Simulation summary

r2SCAN meta-GGA predicts that plumbic oxide (No. 12) (for T = 600 K) has a third-order anharmonic force in classically sampled thermal configurations as a percent of the harmonic force of 24, a percent of heat-carrying phonon scattering due to four-phonon processes of 15 and an off-diagonal contribution to lattice thermal conductivity in percent of 9.
r2SCAN meta-GGA gives BiGaSeO6 (P-31c) (at 300 K) a third-order anharmonic force in classically sampled thermal configurations as a percent of the harmonic force of 12, a percent of heat-carrying phonon scattering due to four-phonon processes of 8 and an off-diagonal contribution to lattice thermal conductivity in percent of 9.
r2SCAN meta-GGA predicts that O1 Sc2 Se2 (No. 12) (for T = 600 K) has a third-order anharmonic force in classically sampled thermal configurations as a percent of the harmonic force of 24, a percent of heat-carrying phonon scattering due to four-phonon processes of 14 and an off-diagonal contribution to lattice thermal conductivity in percent of 9.
r2SCAN meta-GGA gives aluminium monoxycarbide (No. 166) (for T = 300 K) a third-order anharmonic force in classically sampled thermal configurations as a percent of the harmonic force of 12, a percent of heat-carrying phonon scattering due to four-phonon processes of 7 and an off-diagonal contribution to lattice thermal conductivity in percent of 3.
r2SCAN meta-GGA gives cerium fluorosulfide (No. 129) (for T = 300 K) a third-order anharmonic force in classically sampled thermal configurations as a percent of the harmonic force of 15, a percent of heat-carrying phonon scattering due to four-phonon processes of 5 and an off-diagonal contribution to lattice thermal conductivity in percent of 4.
r2SCAN meta-GGA gives O6 Si1 Te1 Zn1 (No. 163) (for T = 600 K) a third-order anharmonic force in classically sampled thermal configurations as a percent of the harmonic force of 15, a percent of heat-carrying phonon scattering due to four-phonon processes of 18 and an off-diagonal contribution to lattice thermal conductivity in percent of 12.
r2SCAN meta-GGA predicts that Al2 Ca1 P4 Sr2 (No. 12) (for T = 600 K) has a third-order anharmonic force in classically sampled thermal configurations as a percent of the harmonic force of 26, a percent of heat-carrying phonon scattering due to four-phonon processes of 13 and an off-diagonal contribution to lattice thermal conductivity in percent of 11.
r2SCAN meta-GGA gives CsCl-type rhodium aluminide (for T = 600 K) a third-order anharmonic force in classically sampled thermal configurations as a percent of the harmonic force of 19, a percent of heat-carrying phonon scattering due to four-phonon processes of 10 and an off-diagonal contribution to lattice thermal conductivity in percent of 1.
r2SCAN meta-GGA predicts that Ag1 Ga5 S4 Se4 (No. 111) (for T = 600 K) has a third-order anharmonic force in classically sampled thermal configurations as a percent of the harmonic force of 25, a percent of heat-carrying phonon scattering due to four-phonon processes of 26 and an off-diagonal contribution to lattice thermal conductivity in percent of 15.
r2SCAN+rVV10 gives AgIn4AlTe8 (P-42m) (at 300 K) a third-order anharmonic force in classically sampled thermal configurations as a percent of the harmonic force of 21, a percent of heat-carrying phonon scattering due to four-phonon processes of 19 and an off-diagonal contribution to lattice thermal conductivity in percent of 5.
r2SCAN+rVV10 predicts that Bi1 Si1 Te3 (No. 162) (for T = 600 K) has a third-order anharmonic force in classically sampled thermal configurations as a percent of the harmonic force of 27, a percent of heat-carrying phonon scattering due to four-phonon processes of 14 and an off-diagonal contribution to lattice thermal conductivity in percent of 8.
r2SCAN+rVV10 gives As3 Ge1 Si2 (No. 12) (for T = 600 K) a third-order anharmonic force in classically sampled thermal configurations as a percent of the harmonic force of 21, a percent of heat-carrying phonon scattering due to four-phonon processes of 13 and an off-diagonal contribution to lattice thermal conductivity in percent of 1.
r2SCAN+rVV10 gives Hg1 Mg1 Te2 (No. 31) (for T = 300 K) a third-order anharmonic force in classically sampled thermal configurations as a percent of the harmonic force of 26, a percent of heat-carrying phonon scattering due to four-phonon processes of 38 and an off-diagonal contribution to lattice thermal conductivity in percent of 9.
r2SCAN meta-GGA predicts that FeSbSe (P21/c) (at 300 K) has a third-order anharmonic force in classically sampled thermal configurations as a percent of the harmonic force of 13, a percent of heat-carrying phonon scattering due to four-phonon processes of 2 and an off-diagonal contribution to lattice thermal conductivity in percent of 1.
r2SCAN meta-GGA predicts that Ca2 O6 Rh1 Sb1 (No. 14) (for T = 600 K) has a third-order anharmonic force in classically sampled thermal configurations as a percent of the harmonic force of 22, a percent of heat-carrying phonon scattering due to four-phonon processes of 18 and an off-diagonal contribution to lattice thermal conductivity in percent of 22.
r2SCAN meta-GGA predicts that Ca1 Ga1 Ir1 O6 (No. 163) (for T = 600 K) has a third-order anharmonic force in classically sampled thermal configurations as a percent of the harmonic force of 24, a percent of heat-carrying phonon scattering due to four-phonon processes of 9 and an off-diagonal contribution to lattice thermal conductivity in percent of 21.